amorphous InGaZnO4, O atom (bonded to 1 Ga and 2 Zn; 3.00 Å from the defect) at interstitial H (charge -1; as H on metal; nearest metals Zn at 1.7 Å, Ga at 1.7 Å, Zn at 2.7 Å, Ga at 3.2 Å and Ga at 3.2 Å) by DFT-r2SCAN (remark: such values missed their lab check; a learned potential made the glass; usually not the lowest form at this charge) => ¹⁷O quadrupolar coupling constant C_Q 5.47 MHz, η (EFG) 0.47
amorphous In-Ga oxide (In:Ga = 3:1), O atom (bonded to 2 In and 1 Ga; 2.70 Å from the defect) at an O vacancy (charge +2; the missing O was bonded to 2 In and 1 Ga; nearest metals In at 2.4 Å, In at 2.5 Å, Ga at 3.0 Å, In at 3.2 Å and Ga at 3.4 Å) by LAK on r2SCAN geometries (remark: such values missed their lab check; a learned potential made the glass) => ¹⁷O quadrupolar coupling constant C_Q 5.32 MHz
amorphous Ga-Zn oxide (Ga:Zn = 5:1), O atom (bonded to 2 Ga and 1 Zn; 3.70 Å from the defect) at an O vacancy holding one H (charge -1; as H on metal; the missing O was bonded to 2 Ga and 2 Zn; nearest metals Ga at 1.4 Å, Ga at 1.7 Å, Ga at 2.1 Å, Ga at 3.0 Å and Ga at 3.6 Å) by HSE06 on r2SCAN geometries (remark: such values missed their lab check; a learned potential made the glass; metals trap two of the electrons, and in HSE06 such forms are almost never as stable as charge +1) => ¹⁷O quadrupolar coupling constant C_Q 5.99 MHz
amorphous indium gallium zinc oxide with an atomic ratio of In:Ga:Zn = 10:1:1, O atom (bonded to 3 In at 2.07 to 2.26 Å), undefected host, quenched structure no. 1 by DFT-r2SCAN (remark: such values missed their lab check; a learned potential made the glass) => ¹⁷O quadrupolar coupling constant C_Q 2.39 MHz, η (EFG) 0.63
amorphous indium gallium zinc oxide with an atomic ratio of In:Ga:Zn = 3:1:2, O atom (bonded to 3 In and 1 Zn at 1.99 to 2.25 Å), undefected host, quenched structure no. 5 by LAK on r2SCAN geometries (remark: such values missed their lab check; a learned potential made the glass) => ¹⁷O quadrupolar coupling constant C_Q 1.90 MHz
amorphous In-Ga-Zn oxide (In:Ga:Zn = 1:2:1), O atom (bonded to 1 In, 1 Ga and 1 Zn; to 2 Ga and 1 Zn without the defect; 2.63 Å from the defect) at interstitial H (charge -1; as H on metal; nearest metals Zn at 1.7 Å, Ga at 1.9 Å, Zn at 2.6 Å, Ga at 2.9 Å and In at 3.0 Å) by LAK on r2SCAN geometries (remark: such values missed their lab check; a learned potential made the glass; usually not the lowest form at this charge; includes a lasting rearrangement of the glass) => ¹⁷O quadrupolar coupling constant C_Q -3.75 MHz
amorphous indium gallium zinc oxide with an atomic ratio of In:Ga:Zn = 1:1:2, O atom (bonded to 1 In, 1 Ga and 1 Zn; 3.95 Å from the defect) at interstitial H (charge +1; as a hydroxyl; nearest metals In at 2.5 Å, Zn at 2.5 Å, In at 2.7 Å, In at 2.7 Å and Zn at 2.7 Å) by HSE06 on r2SCAN geometries (remark: such values missed their lab check; a learned potential made the glass) => ¹⁷O quadrupolar coupling constant C_Q 4.97 MHz
amorphous In2O3, O atom (bonded to 4 In at 2.15 to 2.34 Å), undefected host, quenched structure no. 2 by r2SCAN with semicore states (remark: such values missed their lab check; a learned potential made the glass) => ¹⁷O quadrupolar coupling constant C_Q 2.69 MHz
In-Zn-O in the amorphous phase (In:Zn at. ratio 1:3), O atom (bonded to 1 In and 3 Zn; 1.91 Å from the defect) at interstitial H (charge -1; as a hydroxyl; nearest metals Zn at 2.4 Å, Zn at 2.5 Å, Zn at 2.6 Å, Zn at 2.6 Å and Zn at 2.7 Å) by HSE06 on r2SCAN geometries (remark: such values missed their lab check; a learned potential made the glass; it may ionize in a larger cell; metals trap two of the electrons, and in HSE06 such forms are almost never as stable as charge +1) => ¹⁷O quadrupolar coupling constant C_Q 2.08 MHz
In-Ga-O in the amorphous phase (In:Ga at. ratio 1:1), O atom (bonded to 3 In and 1 Ga; 3.76 Å from the defect) at interstitial H (charge -1; as a hydroxyl; nearest metals Ga at 2.5 Å, In at 2.6 Å, In at 2.8 Å, In at 2.9 Å and In at 3.0 Å) by DFT-r2SCAN (remark: such values missed their lab check; a learned potential made the glass; metals trap two of the electrons, and in HSE06 such forms are almost never as stable as charge +1; includes a lasting rearrangement of the glass) => ¹⁷O quadrupolar coupling constant C_Q -1.99 MHz, η (EFG) 0.39
amorphous Ga2O3, O atom (bonded to 3 Ga at 1.80 to 2.14 Å) (the higher in coupling of 2 such), undefected host, quenched structure no. 4 by HSE06 on r2SCAN geometries (remark: such values missed their lab check; a learned potential made the glass) => ¹⁷O quadrupolar coupling constant C_Q 5.60 MHz
amorphous indium gallium zinc oxide with an atomic ratio of In:Ga:Zn = 4:1:1, O atom (bonded to 3 In and 1 Ga; 3.04 Å from the defect) at interstitial H (charge -1; as a hydroxyl; nearest metals Zn at 2.5 Å, In at 2.8 Å, In at 2.8 Å, Ga at 3.0 Å and Ga at 3.1 Å) by HSE06 on r2SCAN geometries (remark: such values missed their lab check; a learned potential made the glass; it may ionize in a larger cell; metals trap two of the electrons, and in HSE06 such forms are almost never as stable as charge +1) => ¹⁷O quadrupolar coupling constant C_Q -2.07 MHz
amorphous indium gallium zinc oxide with an atomic ratio of In:Ga:Zn = 5:1:3, O atom (bonded to 2 In, 1 Ga and 1 Zn at 1.96 to 2.53 Å), undefected host, quenched structure no. 4 by DFT-r2SCAN (remark: such values missed their lab check; a learned potential made the glass; the sign means little, as η is near 1) => ¹⁷O quadrupolar coupling constant C_Q 2.69 MHz, η (EFG) 0.95
In-Zn-O in the amorphous phase (In:Zn at. ratio 1:5), O atom (bonded to 5 Zn; 3.92 Å from the defect) at an O vacancy holding one H (charge -1; as H on metal; the missing O was bonded to 4 Zn; nearest metals Zn at 1.8 Å, Zn at 1.9 Å, Zn at 2.1 Å, Zn at 2.7 Å and Zn at 3.1 Å) by DFT-r2SCAN (remark: such values missed their lab check; a learned potential made the glass; it may ionize in a larger cell; metals trap two of the electrons, and in HSE06 such forms are almost never as stable as charge +1) => ¹⁷O quadrupolar coupling constant C_Q -1.27 MHz, η (EFG) 0.80
amorphous indium gallium zinc oxide with an atomic ratio of In:Ga:Zn = 1:4:1, O atom (bonded to 3 Ga at 1.89 to 1.97 Å), undefected host, quenched structure no. 2 by LAK on r2SCAN geometries (remark: such values missed their lab check; a learned potential made the glass) => ¹⁷O quadrupolar coupling constant C_Q 3.28 MHz
amorphous indium gallium zinc oxide with an atomic ratio of In:Ga:Zn = 2:1:1, O atom (bonded to 2 In and 2 Zn at 2.09 to 2.28 Å), undefected host, quenched structure no. 5 by LAK on r2SCAN geometries (remark: such values missed their lab check; a learned potential made the glass) => ¹⁷O quadrupolar coupling constant C_Q -4.10 MHz
In-Ga-O in the amorphous phase (In:Ga at. ratio 1:5), O atom (bonded to 1 In and 2 Ga at 1.83 to 2.18 Å), undefected host, quenched structure no. 2 by r2SCAN with semicore states (remark: such values missed their lab check; a learned potential made the glass) => ¹⁷O quadrupolar coupling constant C_Q 6.14 MHz
In-Zn-O in the amorphous phase (In:Zn at. ratio 1:1), O atom (bonded to 4 Zn; 3.12 Å from the defect) at an O vacancy (charge 0; the missing O was bonded to 3 In and 1 Zn; nearest metals Zn at 1.9 Å, In at 2.1 Å, In at 2.2 Å, In at 2.7 Å and Zn at 3.3 Å) by DFT-r2SCAN (remark: such values missed their lab check; a learned potential made the glass; the structure isn't a minimum in HSE06; it may ionize in a larger cell) => ¹⁷O quadrupolar coupling constant C_Q 2.83 MHz, η (EFG) 0.21
amorphous indium gallium zinc oxide with an atomic ratio of In:Ga:Zn = 1:3:6, O atom (bonded to 2 Ga and 1 Zn at 1.84 to 1.92 Å), undefected host, quenched structure no. 4 by DFT-r2SCAN (remark: such values missed their lab check; a learned potential made the glass; the sign means little, as η is near 1) => ¹⁷O quadrupolar coupling constant C_Q 4.53 MHz, η (EFG) 0.98
In-Ga-O in the amorphous phase (In:Ga at. ratio 2:1), O atom (bonded to 2 In and 1 Ga; to 3 In and 1 Ga without the defect; 3.94 Å from the defect) at interstitial H (charge +1; as a hydroxyl; nearest metals In at 2.6 Å, In at 2.6 Å, In at 2.9 Å, In at 3.2 Å and Ga at 3.4 Å) by HSE06 on r2SCAN geometries (remark: such values missed their lab check; a learned potential made the glass) => ¹⁷O quadrupolar coupling constant C_Q 4.58 MHz
amorphous Ga-Zn oxide (Ga:Zn = 2:1), O atom (bonded to 3 Ga; 2.57 Å from the defect) at an O vacancy holding two H (charge +2; as one H on metal and a hydroxyl; the missing O was bonded to 3 Ga; nearest metals Ga at 1.6 Å, Ga at 2.0 Å, Ga at 2.7 Å, Ga at 3.4 Å and Ga at 3.4 Å) by LAK on r2SCAN geometries (remark: such values missed their lab check; a learned potential made the glass; includes a lasting rearrangement of the glass) => ¹⁷O quadrupolar coupling constant C_Q 5.36 MHz
amorphous In-Ga-Zn oxide (In:Ga:Zn = 2:3:1), O atom (bonded to 3 Ga; 3.59 Å from the defect) at an O vacancy (charge 0; the missing O was bonded to 2 In and 1 Ga; nearest metals In at 2.2 Å, In at 2.3 Å, Ga at 2.9 Å, In at 3.0 Å and Zn at 3.4 Å) by DFT-r2SCAN (remark: such values missed their lab check; a learned potential made the glass; it may ionize in a larger cell) => ¹⁷O quadrupolar coupling constant C_Q 5.43 MHz, η (EFG) 0.32
Ga-Zn-O in the amorphous phase (Ga:Zn at. ratio 1:1), O atom (neighbours Zn at 1.82 Å (which has 3 O), Zn at 1.86 Å (4 O), Zn at 1.97 Å (4 O); 3.28 Å from the defect) at an O vacancy (charge 0; the missing O was bonded to 2 Ga and 2 Zn; nearest metals Ga at 1.4 Å, Ga at 1.6 Å, Zn at 2.3 Å, Zn at 2.8 Å and Zn at 2.9 Å) by LAK on r2SCAN geometries (remark: such values missed their lab check; a learned potential made the glass; the sign means little, as η is near 1) => ¹⁷O quadrupolar coupling constant C_Q 3.56 MHz, η (EFG) 0.93
amorphous indium gallium zinc oxide with an atomic ratio of In:Ga:Zn = 1:3:2, O atom (bonded to 2 Ga and 1 Zn at 1.80 to 1.96 Å), undefected host, quenched structure no. 5 by r2SCAN with semicore states (remark: such values missed their lab check; a learned potential made the glass) => ¹⁷O quadrupolar coupling constant C_Q 5.48 MHz